Q: What does ωB97X-D3(BJ) give for the formation of SnCl3 and SiH3Cl from SnCl4 and SiH3 via gas-phase abstraction?
A: The d(Sn-Cl) for the reacting bond of reactant 1 is 2.28 Å, the MBO(Sn–Cl) for the reacting bond in the first reactant is 1.04 and the net charge on the Sn atom in reactant 1 by Hirshfeld partitioning is 0.56 e.

Q: What does r2SCAN-D4//ωB97X-D3(BJ) give for gaseous SiFCl2Br (name: bromodichlorofluorosilane) (remark: not checked against measurements)?
A: The electron affinity E(optimized neutral) − E(optimized anion) is 0.98 eV and the vertical detachment energy of the anion is 2.88 eV.

Q: What does ωB97M-V//ωB97X-D3(BJ) give for gaseous HfHF3 (name: trifluorohydridohafnium)?
A: The Hf 5d character of the added electron's orbital in the geometry-optimised anion is 54 %, the Hf 6s character of the added electron's orbital in the geometry-optimised anion is 29 %, the H 1s character of the added electron's orbital in the geometry-optimised anion is 4 %, the portion of the geometry-optimised anion's extra-electron orbital falling outside the shells occupied in the free atoms is 10 % and the r_rms of the extra electron's orbital in the relaxed anion is 1.9 Å.

Q: What does B3LYP-D4/C-PCM give for the sixth intermediate in the aqueous cleavage of the Si-N bond of Si(NH2)2F-NHSiH3 (a cluster model of silicon nitride) by H2O2 (keeping its O-O bond) (3 further explicit waters, etchant at 1 mol/L, associative path; at this point: adduct)?
A: The silicon–nitrogen separation along the bond to the leaving group is 1.986 Å.

Task: estimate the r2SCAN-D4//ωB97X-D3(BJ) result for gaseous MoCl3(NEtMe) (name: trichloro(ethylmethylamido)molybdenum) (remark: not checked against measurements).
Answer: first vertical ionization energy 7.52 eV, adiabatic ionization potential 7.18 eV, vertical electron affinity 1.04 eV, electron affinity E(optimized neutral) − E(optimized anion) 1.92 eV and vertical detachment energy of the anion 2.73 eV

Q: What does LAK on r2SCAN geometries give for an In atom (bonded to 5 O; 3.35 Å from the defect) at an O vacancy holding one H (charge +1; as H on metal; the missing O was bonded to 4 In; nearest metals In at 2.1 Å, In at 2.2 Å, In at 2.3 Å, Ga at 3.3 Å and In at 3.6 Å) in a-InGaO (In:Ga = 1:2) (remark: such values missed their lab check, which had only other elements; a learned potential made the glass)?
A: The ¹¹⁵In quadrupole coupling C_Q (eQV_zz/h) is -178 MHz.

Task: estimate the scalar-relativistic Hartree-Fock result for an isolated pair of neutral Ca and W atoms (lowest electronic state found, head-on collision, by centre-of-mass energy) (remark: not checked against measurements; lacks spin-orbit coupling, which matters here).
Answer: r_min at 1 eV 2.526 Å, r_min at 3 eV 2.192 Å, r_min at 10 eV 1.740 Å, r_min at 30 eV 1.408 Å and r_min at 100 eV 1.095 Å

Q: What does HSE06 on r2SCAN geometries give for an O atom (bonded to 3 In; 3.14 Å from the defect) at an O vacancy holding two H (charge +2; as one H on metal and a hydroxyl; the missing O was bonded to 1 In and 2 Ga; nearest metals Ga at 1.7 Å, Ga at 2.2 Å, In at 2.4 Å, In at 3.2 Å and Ga at 3.4 Å) in a-InGaO (In:Ga = 3:1) (remark: such values missed their lab check; a learned potential made the glass; includes a lasting rearrangement of the glass)?
A: The ¹⁷O quadrupolar coupling constant C_Q is 6.46 MHz.

Q: What does scalar-relativistic LDA give for an isolated pair of neutral Na and Fe atoms (lowest electronic state found, relative to the separate atoms) (remark: not checked against measurements)?
A: The interaction potential at an internuclear distance of 1.6 Å is 2.814 eV, the interaction potential at an internuclear distance of 1.8 Å is 0.669 eV, the interaction potential at an internuclear distance of 2 Å is -0.410 eV, the interaction potential at an internuclear distance of 2.2 Å is -0.951 eV and the interaction potential at an internuclear distance of 2.4 Å is -1.176 eV.

Task: estimate the transition-state theory on rev-vdW-DF2//r2SCAN+rVV10 result for MoO2Br2 adsorbed on a full inhibitor layer of acetylacetone (enol) (bound by Hacac → C5H7O2* + ½ H2; 3.3 per nm²), less one molecule per cell, on pristine Mo(110) (at a gas pressure of 10 Pa, in a 1.54 nm² simulation cell) (remark: not checked against measurements; with estimated vibrations).
Answer: log10(equilibrium coverage) of the molecularly adsorbed species at 400 °C, as a fraction of sites and with reactions neglected 0.0

Task: estimate the RPBE//rev-vdW-DF2 result for the reaction POF3* → PF3* + O* on Ir(111) precovered with 2.9 PF3 per nm² (1.03 nm² cell) (remark: any barrier to entering the layer is left out).
Answer: transition-state energy referenced to the vapor-phase reactant 0.64 eV

Q: What does r2SCAN on r2SCAN+rVV10 geometries give for one He atom in densified glassy SiO2 (lowest-energy site in one cell, centered 2.86 Å from the nearest atom of the pristine glass, shortest contact He–O 2.87 Å) (remark: not checked against measurements; the glass is a bond-switching model)?
A: The dissolution energy (referenced to the free gas, negative if favorable) is 0.02 eV.

Task: estimate the LDA result for perovskite-type BaTiO3 co-doped on the Ti sublattice with 1 Mg and 2 Ta per 8 formula units (lowest-energy configuration found, zero stress, space group Cm, pseudocubic axes with a ≤ b ≤ c) (remark: the same calculation in PBEsol on the r2SCAN+rVV10 structure missed its lab check).
Answer: optical dielectric constant along the a axis 5.67, optical dielectric constant along the b axis 5.67 and electronic (ion-clamped) permittivity along c 5.61

Task: estimate the BEEF-vdW on rescaled rev-vdW-DF2 geometries result for substitutional Al on one Si site 0.4 Å below the Si-terminated ZrSi2(021) surface (axes c < a < b) (remark: the same calculation in rev-vdW-DF2 missed its lab check on pure metals).
Answer: substitutional formation energy E_form (Al supplied by solid aluminum, Si removed to solid silicon) 0.45 eV and segregation energy E_seg with respect to the same type of site at a depth of 5.3 Å (negative if this site is favoured) 0.17 eV

Task: estimate the PBEsol on r2SCAN geometries result for the model's only Hf atom bonded to five O and two W in the monoclinic HfO2(010) in a stack of monoclinic HfO2(010) between W(110) electrodes (remark: atoms' shifts narrowly missed their lab check; one small model of the interface; the shift's zero is unsure by a few tenths of an eV; the frozen core made Hf's shifts 21% too large in test molecules).
Answer: initial-state Hf 4f binding-energy shift (relative to the mean line 3 to 5.5 Å from the metal in the monoclinic HfO2(010)) -0.26 eV

Task: estimate the HISS result for oxygen vacancy near the a-Al2O3/a-InGaZnO4 interface (0.6 Å into the amorphous Al2O3 from interface 1, total charge 0, reaction: the O vacancy + H2 → 2 H on its cations) (remark: one path at one site in one model; an end point may not be fully relaxed; may include a change elsewhere in the stack; its electrons have left the vacancy; not checked against measurements).
Answer: activation energy for the reverse reaction, Ea,r 0.88 eV

Task: estimate the transition-state theory on rev-vdW-DF2//r2SCAN+rVV10 result for the reaction [C2H2N3]* + MoO2Cl2 → Cl* + [C2H2N3]MoO2Cl* at a full inhibitor layer of 1,2,4-triazole (bound by triazole → C2H2N3* + ½ H2; 5.6 per nm²) on clean TiN(100) (at a gas pressure of 10 Pa, in a 1.78 nm² simulation cell) (remark: not checked against measurements; from a constrained structure, not a true saddle; its electronic state is in doubt; the final products' energy is unknown; with estimated vibrations).
Answer: log₁₀ of the net reaction rate per surface site (s⁻¹) at 250 °C, side reactions ignored -39.9, log₁₀ of the net reaction rate per surface site (s⁻¹) at 400 °C, side reactions ignored -31.4 and log₁₀ of the net reaction rate per surface site (s⁻¹) at 550 °C, side reactions ignored -26.0

Task: estimate the r2SCAN result for a Si dangling bond (three C back bonds) near the interface of SiO2 with the polar faces of 4H-SiC (in the 4H-SiC, 0.8 Å away from interface 1 with SiO2, Si face (0001)) (remark: one site in one model; the same calculation in HSE06 failed its lab check).
Answer: effective correlation energy U_eff at charge state 0 1.41 eV

Q: What does r2SCAN+rVV10 with HSE06 band edges give for Ge on Te's site in 2H-MoTe2 (space group P63/mmc) (in the growth that favours it most, with chemical potentials relative to the elements of 0 eV for Ge and -0.19 eV for Te) (remark: a lower state may be missing; not checked against measurements)?
A: The energy of formation for net charge -1 with the electron chemical potential at the VBM is 2.35 eV.

Task: estimate the harmonic transition-state theory on RPBE//rev-vdW-DF2 result for the reaction SiHCH3* → CH3* + SiH* on Si-terminated C49-TiSi2(021) (axes a < c < b).
Answer: lg(k_fwd/s⁻¹) at 200 °C -0.2, lg(k_fwd/s⁻¹) at 300 °C 2.1, lg(k_fwd/s⁻¹) at 400 °C 3.6 and base-10 logarithm of the per-site reverse rate constant in s⁻¹ at 300 °C and unit coverages -0.5

Task: estimate the rev-vdW-DF2 result for an ordered monolayer of the carboxylic acid C12H24O2 (R-COOH → RCOO* + ½ H2, R = undecyl) on clean copper (111) surface (4.55 × 10¹⁴ molecules/cm², 1 per cell) (remark: this kind of calculation missed its lab check).
Answer: z_max(molecules) − z_max(uncoated surface), excluding H atoms 14.2 Å

Task: estimate the r2SCAN with semicore states result for a Ga atom (bonded to 4 O at 1.82 to 1.93 Å) in a-InGaZnO (In:Ga:Zn = 1:1:4) (non-defective cell, melt-quench realization 3) (remark: such values missed their lab check; a learned potential made the glass).
Answer: C_Q(⁷¹Ga) 14.3 MHz

Task: estimate the PBEsol ΔSCF on HSE06 geometries result for an N atom (bonded to 3 Si at 1.70 to 1.79 Å; 3.4 Å from the defect's centre; 3.7 Å into the amorphous Si3N4 from the interface) at a Si dangling bond (backed by two N and one O) (charge 0; spin moment 1 μB; 0.7 Å into the amorphous Si3N4 from the interface) in a stack of Si3N4 capped with SiO2 (remark: atoms' shifts narrowly missed their lab check; one small model of the interface).
Answer: ΔE_init(N 1s) relative to the mean binding energy inside defect-free a-Si3N4 0.25 eV and N 1s binding energy shift arising from final-state effects, relative to the average line inside the amorphous Si3N4 in the absence of the defect 0.07 eV

Q: What does RPBE on r2SCAN+rVV10 geometries give for one titanium atom on a suspended hexagonal BN single layer with a four-atom nanopore centred on a missing B site, its three neighbours also missing (remark: not checked against measurements; the top is a crossing of two electronic states; leaving the opening costs more; this method shows no barrier at that structure)?
A: The Eb for penetration through the sheet, from the landing site is -0.07 eV.

Q: What does ωB97M-V/SMD//B3LYP-D4 give for HF2⁻ attack on a SiH2(OH)-Ge(GeH3)3 cluster representing SiGe with Si–Ge bond rupture in aqueous medium (microsolvated by 3 extra waters, 1 mol/L etchant, associative route) (remark: this method missed its lab check; in ωB97M-V/SMD it lies below a neighboring minimum, so is no barrier from that side; the vibrations don't confirm a saddle)?
A: The G_rel(TS2) at 25 °C (Si–Ge bond rupture, isolated reactants = 0) is 30.2 kJ/mol.

Task: estimate the scalar-relativistic ωB97M-V result for a neutral Al atom interacting with a neutral Rh atom in vacuum (ΔE = E_pair − ΣE_atom, lowest electronic state identified) (remark: not checked against measurements).
Answer: interaction potential at an internuclear distance of 0.5 Å 1111.1 eV, interaction potential at an internuclear distance of 0.6 Å 631.2 eV, interaction potential at an internuclear distance of 0.7 Å 381.4 eV, interaction potential at an internuclear distance of 0.8 Å 238.9 eV, interaction potential at an internuclear distance of 0.9 Å 151.2 eV and interaction potential at an internuclear distance of 1 Å 94.59 eV

Task: estimate the r2SCAN+rVV10 result for N on S's site beside a vacancy of S in the same plane in free-standing monolayer 2H-WS2.
Answer: favoured charge state q for EF in the middle of the gap -1 e

Q: What does a collision-limit estimate on ωB97M-V//PBE0-D3(BJ) give for the gas-phase reaction Zn(acac)2(NMe3) → Zn(acac)2 + NMe3 (acac: acetylacetonato) (remark: not checked against measurements)?
A: The common logarithm of an upper bound on the high-pressure-limit rate constant in s⁻¹ at 200 °C is 11.7 and the common logarithm of an upper bound on the high-pressure-limit rate constant in s⁻¹ at 300 °C is 12.8.

Q: What does B2GP-PLYP-D3(BJ)//ωB97X-D3(BJ) give for cleavage of the As(CF3)–CF3 bond in gas-phase As(CF3)2 (remark: not checked against measurements)?
A: The BDE(0 K) is 2.38 eV.

Q: What does PBEsol give for Heusler LiIrGa2 (relaxed using the r2SCAN functional)?
A: The product of bulk resistivity and electron mean free path, ρ₀λ, for constant mean free path is 8.09 ×10⁻¹⁶ Ω m².

Task: estimate the rev-vdW-DF2//r2SCAN+rVV10 result for the removal of one surface atom as NH3(g) on β-phase Si3N4(0001) with 6.0 NH2 and 6.0 NH per nm² and 2.7 HF per nm² adsorbed on it (simulation cell with a 1.50 nm² cross-section parallel to the surface) (remark: not checked against measurements; an upper bound).
Answer: removal energy of the most easily removed site found, with surface species providing any ligands 0.54 eV

Task: estimate the ωB97M-V/SMD//B3LYP-D4 result for the first transition state for Si–O bond cleavage in Si(OSiH3)3-OSiH3 (SiO2 cluster model) by HF in water (3 further explicit waters, etchant at 1 mol/L, associative path; at this point: Si-F forms and H transfer).
Answer: Wiberg index of the scissile Si–O bond to the leaving group 0.62, IAO partial charge of the central Si 1.89 e, intrinsic atomic orbital (IAO) charge of the departing oxygen -1.02 e and Wiberg index of the developing Si···F bond 0.25